AlNbO4 (space group Pnc2), -2.25% biaxial strain in the (100) plane by DFT (PBE) -> atomic volume 10.1 A^3/atom
S<sub>4</sub>SnTi (space group #10) by rVV10 (remark: doubtful: it includes the strain energy of another functional's geometry) -> formation energy from the elements -0.88 eV/atom